Within r2SCAN+rVV10, Cs4MgCd5Te2S6 [No. 4] is found to have a shear modulus of 11 GPa and a Young's modulus of 29 GPa.
HgInPSe [R3m] was studied in r2SCAN+rVV10, where its shear modulus equals 23 GPa and its Young's modulus equals 61 GPa.
Sr2PtO3 [No. 44] was studied in r2SCAN+rVV10, where its shear modulus equals 62 GPa and its Young's modulus equals 157 GPa.
Within r2SCAN, RbBe2ScAl6V2O18 [No. 166] is found to have a shear modulus of 42 GPa and a Young's modulus of 104 GPa.
Na15SrO(CN2)7(OH) [No. 8] was studied in r2SCAN+rVV10, where its shear modulus equals 24 GPa and its Young's modulus equals 61 GPa.
Within r2SCAN, Cd4Ta2O9 [No. 14] is found to have a shear modulus of 62 GPa and a Young's modulus of 165 GPa.
Within r2SCAN, Tl2AlF5 [No. 123] is found to have a shear modulus of 16 GPa and a Young's modulus of 41 GPa.
Within r2SCAN, Au2Ti6N5 [R-3m] is found to have a shear modulus of 98 GPa and a Young's modulus of 256 GPa.
Mg2Cr8Ir4Pd9Ag [P4/mmm] was studied in r2SCAN, where its shear modulus equals 83 GPa and its Young's modulus equals 213 GPa.
Within r2SCAN, Cd2SnSiP4 [No. 82] is found to have a shear modulus of 36 GPa and a Young's modulus of 93 GPa.
Within r2SCAN, W9Tc11Zn3Si37 [P4mm] is found to have a shear modulus of 174 GPa and a Young's modulus of 416 GPa.
Within r2SCAN+rVV10, Sr4Au7 [No. 10] is found to have a shear modulus of 20 GPa and a Young's modulus of 53 GPa.
Within LDA, W35C37 [No. 8] is found to have a shear modulus of 279 GPa and a Young's modulus of 682 GPa.
MgInAsTe [No. 31] was studied in r2SCAN+rVV10, where its shear modulus equals 19 GPa and its Young's modulus equals 50 GPa.
LiMgCd2BeInS6 [No. 10] was studied in r2SCAN+rVV10, where its shear modulus equals 15 GPa and its Young's modulus equals 39 GPa.
Within r2SCAN, Mn4As3Te [No. 65] is found to have a shear modulus of 39 GPa and a Young's modulus of 98 GPa.
Within r2SCAN, KCdZn2(BO3)2F [No. 163] is found to have a shear modulus of 34 GPa and a Young's modulus of 90 GPa.
Within r2SCAN, PtAlSi [No. 216] is found to have a shear modulus of 42 GPa and a Young's modulus of 117 GPa.
Within r2SCAN+rVV10, AgMgInTe3 [No. 20] is found to have a shear modulus of 13 GPa and a Young's modulus of 36 GPa.
Within r2SCAN+rVV10, Na4Rh2As4F [No. 128] is found to have a shear modulus of 32 GPa and a Young's modulus of 83 GPa.
Within r2SCAN, Na3V4B10F2 [No. 166] is found to have a shear modulus of 135 GPa and a Young's modulus of 319 GPa.
Within r2SCAN, SrY2Si3O10 [No. 2] is found to have a shear modulus of 50 GPa and a Young's modulus of 129 GPa.
MgNi2O3 [R3m] was studied in r2SCAN+U, where its shear modulus equals 108 GPa and its Young's modulus equals 273 GPa.
GeSi7 [P21] was studied in r2SCAN+rVV10, where its shear modulus equals 61 GPa and its Young's modulus equals 150 GPa.